Computed values

r2SCAN+rVV10 with HSE06 band edges run on interface between Ta(110) and LaAlO3(11−20) (rhombohedral perovskite type) finished: Schottky barrier Φn = 1.15 eV
r2SCAN+rVV10 with HSE06 band edges run on HfSi(001) (Pnma) deposited on SiO2(100) (P4_12_12) (remark: this method failed a lab check: a barrier's change between two metals on one substrate) finished: Schottky barrier Φn = 3.19 eV, Schottky barrier Φp = 4.36 eV
r²SCAN run on substitutional Al on the Si site at the type-A CoSi2/Si(111) interface, impurity sheet density 1.95×10¹⁴ cm⁻² (remark: an idealized interface; this method failed its lab check) finished: ΦBn = 0.19 eV, φB,p = 0.58 eV
r2SCAN+rVV10 with HSE06 band edges run on Ir2Si(010) (Pnma) deposited on ZnS(110) (F-43m) (remark: this method failed a lab check: a barrier's change between two metals on one substrate) finished: Schottky barrier Φn = 1.80 eV, Schottky barrier Φp = 1.60 eV